rhombohedral GaAlAsSb (space group R3m), point defect Ge_As, at a (0001) biaxial strain of +2% (ordered structure's axes), site fraction 1/7 by GGA-PBE → substitution energy 1.15 eV
(010)-oriented orthorhombic PdNiGe2 surface (space group Pmc2_1), film thickness 12.0 Å by GGA-PBEsol → surface energy σ 1.70 J m-2
monoclinic InGaAlSb2As (space group C2) by GGA-PBEsol (remark: doubtful: the gap is so narrow that the bands may be inverted) → reciprocal of the direction-averaged inverse hole effective mass 0.051 m₀
tetragonal TiNbC2 (space group P4/mmm) by r²SCAN → bulk modulus B 290 GPa
FeCoPtPdNi8 (space group Pm) by revPBE → total magnetic moment per atom 0.89 μB per atom
Sn2GeSiO8 (space group C2), neutral Ge interstitial, 24-atom cell by GGA-PBEsol → theoretical width of the largest electronic gap close to E_F 1.507 eV, theoretical gap between the highest occupied and lowest unoccupied levels 1.507 eV
CuAl3 (space group Pm-3m), (111) surface, 4.5 Å film by PET-OMAD-S (machine-learned potential) → surface energy σ 0.87 J m-2
(001)-oriented BC8 Si surface, H-terminated 13.3 Å slab by GGA-PBE → z_max − z_min of the non-H nuclei in the slab 11.14 Å, closest contact distance among atoms other than hydrogen 2.321 Å
(110)-oriented monoclinic CuZr2 surface (space group C2/m), film thickness 6.0 Å by r2SCAN+D3(BJ)-ATM (remark: doubtful: it includes the strain energy of another functional's geometry) → surface energy σ 2.01 J m-2
(010)-oriented monoclinic CuAu surface (space group C2/m), film thickness 13.7 Å by GGA-PBE → average DOS within approximately ±0.2 eV of the Fermi level 0.351 states/eV per atom
brucite H2MgO2 by PBE+D3(BJ) → unit-cell parameter a 3.159 Å, c 4.609 Å, ρ 2.431 g cm⁻³, ⟨d_NN⟩ 1.195 Å, average distance between Mg and its 6 nearest neighbours 2.100 Å [experimental value: a = 3.147, c = 4.769 Å (brucite, 299 K, X-ray diffraction), density = 2.39 g/cm³ (brucite, from specific gravity)]
tetragonal NaAlGe (space group P4/nmm) by optB86b-vdW → average DOS within approximately ±0.2 eV of the Fermi level 0.134 states/eV per atom
rhombohedral InGaSe2 (space group R3m) by PBEsol+D3(BJ) (remark: doubtful: the gap is so narrow that the bands may be inverted) → reciprocal of the direction-averaged inverse hole effective mass 0.093 m₀
monoclinic HgAlInS2Se2 (space group C2), neutral point defect v_In, 35 atoms per supercell, pure elements as reference by DFT-LDA (remark: doubtful: it includes the strain energy of another functional's geometry) → formation enthalpy 3.66 eV
(100)-oriented orthorhombic TiGeSi surface (space group Fdd2), film thickness 6.1 Å by GGA-PBEsol → ⟨d_NN⟩ 2.508 Å, distance between the top and bottom atomic planes of the slab 5.104 Å, minimum interatomic distance 2.463 Å
monoclinic InAlGaN3 (space group Cm) by GGA-PBE → average distance between Al and its 4 nearest neighbours 1.926 Å, average distance between Ga and its 4 nearest neighbours 1.988 Å
(110)-oriented cubic TaWMo2 surface (space group Fm-3m), film thickness 4.5 Å by GGA-PBEsol (remark: doubtful) → average DOS within approximately ±0.2 eV of the Fermi level 0.908 states/eV per atom
(100)-oriented tetragonal VMnP surface (space group P4/nmm), film thickness 6.9 Å by GGA-PBE (remark: doubtful) → ⟨d_NN⟩ 2.348 Å, distance between the top and bottom atomic planes of the slab 5.596 Å, minimum interatomic distance 2.304 Å
monoclinic HfSi3O8 (space group C2), neutral point defect v_O (site 2 of 4), 24 atoms per supercell, pure elements as reference by GGA-PBEsol → formation enthalpy 5.46 eV
HfSiO4 (space group Cmmm) by HSE06@PBE → theoretical minimum direct band gap 3.716 eV
tetragonal ThGeTe (space group I4/mmm), point defect Cl_Te, 1/10 substitution by PET-MAD-S 1.6 (machine-learned potential) → substitution energy -0.58 eV
GeSiO4 (space group C2221), (110) surface, 10.0 Å film by r²SCAN → surface energy σ 1.27 J m-2
cubic Laves phase HfFe2, point defect Mo_Fe, 1/16 substitution by r²SCAN (remark: doubtful: it includes the strain energy of another functional's geometry) → substitution energy 0.80 eV
hexagonal MoSeTe (space group P-6m2) by B3LYP → theoretical width of the largest electronic gap close to E_F 0.930 eV, theoretical gap between the highest occupied and lowest unoccupied levels 0.930 eV